Cs4(N3)3Br in Im-3 by r2SCAN meta-GGA → net spin moment 0.00 Bohr magnetons per atom
orthorhombic NaBaSb in #62 by r2SCAN+rVV10 → net spin moment 0.00 Bohr magnetons per atom
orthorhombic Na₂Au₈InAl₇ in #23 by r2SCAN meta-GGA → net spin moment 0.00 Bohr magnetons per atom
rock salt manganese telluride in #225 by r2SCAN+rVV10 → net spin moment 0.00 Bohr magnetons per atom
monoclinic Tl₂Cu₂HfSe₄ in #12 by r2SCAN+rVV10 → net spin moment 0.00 Bohr magnetons per atom
tetragonal PaHfPt₄ in #107 by r2SCAN meta-GGA → net spin moment 0.00 Bohr magnetons per atom
tetragonal SrGa₆ in #123 by r2SCAN meta-GGA → net spin moment 0.00 Bohr magnetons per atom
YBiTe in P4/nmm by rev-vdW-DF2 → net spin moment 0.00 Bohr magnetons per atom
Ta3SeBr7 in P3m1 by r2SCAN+rVV10 → net spin moment 0.00 Bohr magnetons per atom
rhombohedral Li₂Ca₃Ge₂Te₆ in #166 by r2SCAN+rVV10 → net spin moment 0.00 Bohr magnetons per atom
cubic BaPdSb in #198 by r2SCAN meta-GGA → net spin moment 0.00 Bohr magnetons per atom
rhombohedral Pd₄ZnAl₃ in #166 by r2SCAN meta-GGA → net spin moment 0.00 Bohr magnetons per atom
monoclinic lithium hexafluorozirconate (Li₂ZrF₆) in #15 by r2SCAN meta-GGA → net spin moment 0.00 Bohr magnetons per atom
orthorhombic Li₂SiTe₃ in #36 by r2SCAN+rVV10 → net spin moment 0.00 Bohr magnetons per atom
monoclinic potassium perrhenate (KReO₄) in #12 by r2SCAN meta-GGA → net spin moment 0.00 Bohr magnetons per atom
monoclinic FeCu₂P₂ in #12 by r2SCAN meta-GGA → net spin moment 0.00 Bohr magnetons per atom